Calculated properties

## 4H-SiC [P63mc], initial space group P63mc
GFN1-xTB (tight binding) results
energy relative to the R3m phase: 7.76 meV per atom

## BN [Fmm2]
DFT-PBE results
remark: doubtful: it includes the strain energy of another functional's geometry
energy relative to the R3m phase: -0.18 meV per atom

## BiMnO3 [R3c]
SevenNet-l3i5 (machine-learned potential) results
remark: doubtful: it includes the strain energy of another functional's geometry
energy relative to the R3m phase: -33.04 meV per atom

## hexagonal NiSe
DFT-r2SCAN results
remark: doubtful: it includes the strain energy of another functional's geometry
energy relative to the R3m phase: 71.19 meV per atom

## ordered Mg0.5Zn0.5O [R-3m]
DFT-PBE results
energy relative to the R3m phase: 26.91 meV per atom

## GeSb2S4 [I-4m2]
DFT (LDA) results
remark: doubtful: it includes the strain energy of another functional's geometry
energy relative to the R3m phase: 58.54 meV per atom

## cubic SrTiO3 [Pm-3m]
DFT-PBEsol results
energy relative to the R3m phase: 0.04 meV per atom

## CuI [P4/nmm]
DFT (LDA) results
energy relative to the R3m phase: -38.85 meV per atom

## alpha-GeSe [Pnma]
DFT (LDA) results
energy relative to the R3m phase: 28.81 meV per atom

## tetragonal PbTiO3 [P4mm]
DFT-r2SCAN results
remark: doubtful: it includes the strain energy of another functional's geometry
energy relative to the R3m phase: -4.53 meV per atom

## CaBi2O4 [Imma]
DFT-PBE results
energy relative to the R3m phase: -22.34 meV per atom

## 4H-ZnS, initial space group P63mc
MACE-MPA-0 (machine-learned potential) results
energy relative to the R3m phase: 0.61 meV per atom

## ordered Cd0.5Zn0.5S [P-4m2]
PET-OMAD-S (machine-learned potential) results
energy relative to the R3m phase: -14.97 meV per atom

## BiSb [Fm-3m]
WC results
remark: doubtful: it includes the strain energy of another functional's geometry
energy relative to the R3m phase: 24.43 meV per atom

## 2H-CdI2 [P-3m1]
r2SCAN+D4 results
remark: doubtful: it includes the strain energy of another functional's geometry
energy relative to the R3m phase: -1.04 meV per atom

## ordered Si0.5Sn0.5 [Pm-3m]
GFN1-xTB (tight binding) results
energy relative to the R3m phase: -108.3 meV per atom

## 2H-TaSe2
r2SCAN+rVV10 results
remark: doubtful: it includes the strain energy of another functional's geometry
energy relative to the R3m phase: 1.97 meV per atom

## ε-InSe [P-6m2]
LDA (VWN) results
remark: doubtful: it includes the strain energy of another functional's geometry
energy relative to the R3m phase: 0.49 meV per atom

## SnC [P63mc], starting from P63mc structure 1
PET-MAD-S 1.6 (machine-learned potential) results
energy relative to the R3m phase: -0.21 meV per atom

## KNbO3 [Pm-3m]
vdW-DF-C09 results
remark: doubtful: it includes the strain energy of another functional's geometry
energy relative to the R3m phase: 3.42 meV per atom

## orthorhombic perovskite BaTiO3
AM05+SOC results
remark: doubtful: it includes the strain energy of another functional's geometry
energy relative to the R3m phase: 0.53 meV per atom

## WS2 [Pa-3]
SCAN results
remark: doubtful: it includes the strain energy of another functional's geometry
energy relative to the R3m phase: 724.1 meV per atom

## MgAl2O4 spinel
DFT-PBEsol results
energy relative to the R3m phase: -51.47 meV per atom

## cubic GeTe [Fm-3m]
DFT-r2SCAN results
remark: doubtful: it includes the strain energy of another functional's geometry
energy relative to the R3m phase: 36.16 meV per atom

## BiP [P-6m2]
LDA (VWN) results
remark: doubtful: it includes the strain energy of another functional's geometry
energy relative to the R3m phase: 181.1 meV per atom